DFT results

crystal, system, functional, remark, "core-level Cl 2p3/2 binding-energy shift relative to Cl bonded to Nb in gaseous NbCl5, a mean over 5 such atoms [eV]"
amorphous HfO2 with a surface OH density of 6.7 nm⁻², "Cl atom (bonded to Nb; Cl-Nb 2.31 Å) of intact adsorbed NbCl5, adsorption density 0.84 nm⁻²", HSE06 ΔSCF on r2SCAN+rVV10 geometries, "not checked against measurements; one small patch, and a learned potential made the glass; a bond of the surface opens", -2.19